First-principles data

Compound, Symmetry, System, Theory, Remark, Maximum zone-center phonon frequency (no LO-TO splitting) [cm⁻¹]
L12 PtNi3, Pm-3m, +1% biaxial strain in the (001) plane, DFT (PBEsol), without LO-TO splitting, 263